Q: What does GGA-PBE give for MgZn₄S₄Se (R3m, #160)?
A: The me* is 0.17 mₑ.